First-principles data

He + Rh system (two neutral atoms in free space), state: lowest found, energy reference: free atoms; scalar-relativistic ωB97M-V (remark: not checked against measurements); interatomic potential at 2.2 Å: -0.063 eV; interatomic potential at 2.4 Å: -0.012 eV; interatomic potential at 2.6 Å: -0.027 eV; interatomic potential at 2.8 Å: -0.018 eV